Simulation summary

Within r2SCAN, Cd7K2 (P-3m1, trigonal) is found to have a magnetization M of 0.0 Bohr magnetons per atom. Ru2Si2Y (I4/mmm, tetragonal) was studied in PBE, where its magnetization M equals 0.0 Bohr magnetons per atom. Within r2SCAN, BaO8PbW2 (I-4, tetragonal) is found to have a magnetization M of 0.0 Bohr magnetons per atom. Within PBEsol, C2Cs3Pt (P-31m, trigonal) is found to have a magnetization M of 0.0 Bohr magnetons per atom. ClGeI2Tl (Pc, monoclinic) was studied in r²SCAN+rVV10, where its magnetization M equals 0.0 Bohr magnetons per atom. Within PBEsol, CaSb2Sn (P4/mmm, tetragonal) is found to have a magnetization M of 0.0 Bohr magnetons per atom. Within PBE, Ti3Rh5 (Cmmm) is found to have a magnetization M of 0.0 Bohr magnetons per atom. Within r2SCAN, AlLiS4Si (I-4, tetragonal) is found to have a magnetization M of 0.0 Bohr magnetons per atom. Within r2SCAN, H3KZn (Pm-3m, cubic) is found to have a magnetization M of 0.0 Bohr magnetons per atom. Cs2O2 (Immm) was studied in HSE06, where its magnetization M equals 0.0 Bohr magnetons per atom. Within r2SCAN, LuRh2Sn (Fm-3m) is found to have a magnetization M of 0.2 Bohr magnetons per atom. InNi2O6Sb (R3, rhombohedral) was studied in r²SCAN+U, where its magnetization M equals 0.0 Bohr magnetons per atom. Within r2SCAN, Li6NiZn2Si3 (I-4m2) is found to have a magnetization M of 0.0 Bohr magnetons per atom. H4Ti3Zr (Fmmm, orthorhombic) was studied in r2SCAN (remark: the magnetic order is undecided), where its magnetization M equals 0.0 Bohr magnetons per atom. Within r2SCAN, BInO2 (R-3c, rhombohedral) is found to have a magnetization M of 0.0 Bohr magnetons per atom. Sb2Tc (I4/mcm, tetragonal) was studied in r2SCAN, where its magnetization M equals 0.0 Bohr magnetons per atom. BeFHO (C2, monoclinic) was studied in r2SCAN, where its magnetization M equals 0.0 Bohr magnetons per atom. Ge2O6Ti (P4_2/mnm, tetragonal) was studied in r2SCAN, where its magnetization M equals 0.0 Bohr magnetons per atom. La2BI2 (P-3m1) was studied in PBE, where its magnetization M equals 0.2 Bohr magnetons per atom. calcium disulphide (CaS2) (I4/mcm, tetragonal) was studied in r²SCAN+D3, where its magnetization M equals 0.0 Bohr magnetons per atom. Cl6Cs2GePb (R3, rhombohedral) was studied in r2SCAN, where its magnetization M equals 0.0 Bohr magnetons per atom. Within r2SCAN, Cr2Cs2O7 (C2/m, monoclinic) is found to have a magnetization M of 0.0 Bohr magnetons per atom. Within HSE06, Cs2IO6Y (Fm-3m, cubic) is found to have a magnetization M of 0.0 Bohr magnetons per atom. Within r2SCAN, CsLiN6 (I-42d, tetragonal) is found to have a magnetization M of 0.0 Bohr magnetons per atom.